Simulation summary

When Mg₃Zn₃S₂Te₃Se [Cm] (ε_[010] = +2%, uniaxial) is calculated with DFT-PBEsol, the atomic volume is 26 A^3/atom.